We ran rev-vdW-DF2 on ScHf₂N₃(10-10) in P-3m1 (11.0 Å thick film) (remark: doubtful: it includes the strain energy of another functional's geometry) and found that its surface energy is 3.35 J/m². We ran GGA-PBEsol on Ta2NiRh3 in C2 (remark: doubtful: the cell and its end members may not have kept one structure) and found that its energy of mixing from TaRh2 and TaNi2 in the Immm structure is 7.796 meV/atom. When P substituting for O (PO) (site 1 of 5) in CoC₁₄N₂H₁₈O₅ in Pm (1 in every 5 substituted) is calculated with rVV10, the calculated gap between filled and empty levels is 0.351 eV. When Br substituting for Te (BrTe) (4-fold site) in dithallium tritelluride (Tl₂Te₃) in C2/m (1 in every 18 substituted) is calculated with GGA-PBEsol, the lattice constant a is 10.12 Å, the lattice constant b is 8.329 Å, the lattice constant c is 4.258 Å, the mean distance from the doped site to its 4 nearest neighbours is 3.244 Å and the change in volume per atom is 0.170 %. When Sc₃Pd₂Zn(110) in P4/mmm (4.7 Å thick film) is calculated with HSE (remark: doubtful: it includes the strain energy of another functional's geometry), the surface energy is 1.30 J/m². When YMnGeO₅ in P-1 is calculated with SOGGA11, the largest spin moment on one atom is 3.519 μB. When Rh substituting for Bi (RhBi) (site 2 of 2) in GeBi₄Te₇ in P-3m1 (1 in every 16 substituted) is calculated with vdW-DF3-opt1 (remark: doubtful: it includes the strain energy of another functional's geometry), the substitution energy is 0.60 eV. When TiCo₅Al₄(101) in P4/mmm (8.4 Å thick film) is calculated with GGA-PBEsol, the net magnetic moment is 0.16 μB per atom. When a neutral F vacancy defect (VF) (next to 2 Bi, 8 F, 1 Hg and 1 Na) in NaHgBiF₆ in P3 (27-atom supercell) is calculated with LC-ωPBE, the calculated gap between filled and empty levels is 6.529 eV, the net spin moment of the cell is 1 μB and the largest spin moment on one atom is 0.371 μB. When the (100) surface of Y2Sc5N7 in C2/m (10.2 Å film) is calculated with HISS+SOC, the calculated smallest direct gap is 2.502 eV. We ran GGA-PBEsol on YbHgSn(11-20) in P6₃mc (7.2 Å thick film) and found that its density of states within about 0.2 eV of the Fermi level is 2.926 states/eV per atom. When In substituting for Sn (InSn) in CaMn₂SnO₆ in R3 (1 in every 4 substituted) is calculated with r2SCAN+rVV10, the substitution energy is 0.19 eV. When Al substituting for Be in BeCdGeO4 in I-4 (1 in 5) is calculated with HSE, the calculated widest gap near the Fermi level is 3.782 eV and the calculated gap between filled and empty levels is 0.000 eV. When the (11-20) surface of InGa2B2Sb5 in R3m (8.2 Å film) is calculated with DFT-LDA, the electron affinity is 4.39 eV. We ran GGA-PBEsol on a neutral Pd vacancy (next to 2 In, 8 Pd and 2 W) in WPd6In in P4/mmm (32-atom cell, from the pure elements) and found that its formation energy is 1.99 eV. We ran v2-sregTM on europium(III) oxybromide (EuOBr) in P4/nmm and found that its density of states within about 0.2 eV of the Fermi level is 1.083 states/eV per atom, its spin polarisation near the Fermi level is 99.99 % and its largest spin moment on one atom is 5.975 μB.